Calculated properties

We ran optB88-vdW on a TiMoN(1 0 0) slab (Imma) (film 6.2 angstroms in thickness) and found that its near-Fermi-level density of states (DOS, window half-width ≈ 0.2 eV) is 0.772 states/eV per atom. We ran PBE on the neutral point defect V_H in dwornikite (H2NiSO5) (36-atom host supercell, chemical potentials taken from the elemental phases) and found that its ΔEf is 2.11 eV. We ran MACE-MPA-0 (machine-learned potential) on ordered Ta0.5Nb0.5Sb (Imm2) and found that its volume is 21.5 Å³ per atom. When a sheet of HfSeS is calculated with vdW-DF-cx (remark: doubtful: it includes the strain energy of another functional's geometry), the E_f is -1.47 eV per atom. We ran PBE+D3(BJ) on TiSnTaS6 (P3m1) and found that its cell length a is 3.458 Å and its cell length c is 17.13 Å. We ran r2SCAN on the (100) surface of In3P2As (I-4m2) (8.5 Å film) and found that its electron affinity is 4.01 eV. We ran SevenNet-l3i5 (machine-learned potential) on an YScInN3(11-20) slab (P3m1) (film 6.7 angstroms in thickness) and found that its surface energy γ is 1.69 J/m². We ran vdW-DF-C09 on W substituting for Nb in TiNbSi4 (F222) (1 in 6) and found that its near-Fermi-level density of states (DOS, window half-width ≈ 0.4 eV) is 0.290 states/eV per atom. We ran PBEsol on a CoPtGeSi(0 1 0) slab (Pmc21) (film 6.0 angstroms in thickness) and found that its electron work function is 4.67 eV. When the (10-10) surface of ThNiIn (P-62m) (12.5 Å film) is calculated with r²SCAN+rVV10, the near-Fermi-level density of states (DOS, window half-width ≈ 0.2 eV) is 0.675 states/eV per atom. When the neutral point defect C_i in 2H-silicon carbide (36-atom supercell) is calculated with revPBE, the calculated maximum bandgap in the neighbourhood of the Fermi energy is 0.534 eV and the calculated HOMO-LUMO gap is 0.000 eV. As measured, undoped SiC (2H, P63mc) has a band gap of 3.33 eV (indirect, exciton gap). We ran SevenNet-0 (machine-learned potential) on a neutral Ta-on-Al antisite (site 1 of 2) in TaTiAl6 (P-6m2) (24-atom cell, from the pure elements) and found that its ΔEf is 0.25 eV. When a silver copper sulfide(1 0 0) slab (Cmcm) (film 7.8 angstroms in thickness) is calculated with PBEsol, the electron affinity is 4.11 eV. We ran PBE on a (111) film of Au (about 12 Å thick, with Fe for the outermost Au) and found that its net magnetic moment μ is 1.20 Bohr magnetons per atom. We ran PBE on a film with its surfaces parallel to the (10-10) planes of chromium antimonide (with a thickness of about 10 Å) and found that its electron work function is 4.81 eV. When Cd3S2Se (C2/m) is calculated with r2SCAN, the ρ is 6.255 g/cm^3, the mean nearest-neighbour (NN) spacing is 2.722 Å, the cell length a is 17.07 Å, the b lattice parameter is 3.914 Å, the cell length c is 7.840 Å and the β (conventional cell) is 103.2 degrees. We ran PBE on 2H-Si0.5Ge0.5 and found that its volume is 21.9 Å³ per atom. We ran LDA on the (100) surface of theta-Al2O3 (C2/m) (17.4 Å film) and found that its VBM depth below vacuum is 7.04 eV. When the neutral point defect V_S (next to 2 Hf and 1 Ti) in a sheet of ordered Hf0.5Zr0.25Ti0.25S2 (36-atom supercell) is calculated with PBEsol, the vertical height h between the lowest and highest atoms is 3.149 Å, the average nearest-neighbor outward relaxation at the defect site is 0.351 Å and the largest displacement of a host atom is 0.371 Å. We ran PBEsol on a (100) film of LiBeAs (about 9 Å thick (on the ordered crystal's own axes)) and found that its VBM depth below vacuum is 4.27 eV. We ran HSE06 on InAl2P2As (P3m1) and found that its calculated maximum bandgap in the neighbourhood of the Fermi energy is 1.429 eV and its calculated HOMO-LUMO gap is 1.429 eV. When TaWSi4 (Cmmm) is calculated with PBEsol, the cell length a is 4.574 Å, the b lattice parameter is 7.978 Å, the cell length c is 4.575 Å, the ρ is 9.492 g/cm^3, the mean nearest-neighbour (NN) spacing is 2.645 Å and the separation of the closest pair of atoms is 2.644 Å. When a (10-10) film of Ta2C (about 11 Å thick, with W for the outermost Ta) is calculated with rev-vdW-DF2, the electron work function is 4.27 eV. When Cu substituting for Fe in bcc Fe (Im-3m) (1 in 32) is calculated with PBE, the near-Fermi-level density of states (DOS, window half-width ≈ 0.4 eV) is 0.940 states/eV per atom, the spin polarization P close to the Fermi level is 12.16 %, the total spin moment per cell is 71.21 μ_B and the maximum site-projected spin moment is 2.366 μ_B. We ran PBEsol on the point defect Al_Si (site 1 of 2) in coesite (silica) (substituted fraction x = 1/8) and found that its calculated maximum bandgap in the neighbourhood of the Fermi energy is 5.322 eV and its calculated HOMO-LUMO gap is 0.000 eV. In experiments on undoped SiO2 (amorphous), the band gap is 8.9 eV (approximate). When In2GaSe4 (P3m1) is calculated with optB88-vdW, the E_f is -0.52 eV per atom. We ran PBE on a TiWGa6(0 1 0) slab (C2/m) (film 3.8 angstroms in thickness) and found that its surface energy γ is 1.33 J/m². We ran r2SCAN on an alpha-cesium bifluoride(1 0 0) slab (film 6.1 angstroms in thickness) (remark: doubtful: it includes the strain energy of another functional's geometry) and found that its surface energy γ is 0.20 J/m². We ran PBEsol on iridarsenite (iridium diarsenide) (P21/c) and found that its E_f is -0.49 eV per atom. When the neutral point defect Li_i in ordered Ga0.5Al0.5N (P3m1) (36-atom supercell) is calculated with PBE, the calculated maximum bandgap in the neighbourhood of the Fermi energy is 2.687 eV and the calculated HOMO-LUMO gap is 0.000 eV. We ran HSE06@PBE on an ilmenite-type magnesium metagermanate(0001) slab (film 18.6 angstroms in thickness) and found that its electron affinity is 1.83 eV. When a WC-type molybdenum monocarbide(11-20) slab (film 8.7 angstroms in thickness) is calculated with PBEsol, the surface energy γ is 3.75 J/m².